Simulation summary

bare tungsten(110), reaction CH3S* + H2O → MeSH + OH* at a full inhibitor layer of methanethiol (bound by MeSH → CH3S* + ½ H2; 8.1 per nm²), 1.48 nm² surface unit cell by RPBE//r2SCAN+rVV10 (remark: r2SCAN+rVV10 missed its lab check on layers' densities and losses; a higher saddle may lie on the way; other bonds change too) => activation barrier from the adsorbed state 1.92 eV, apparent activation energy relative to the separated reactants 2.05 eV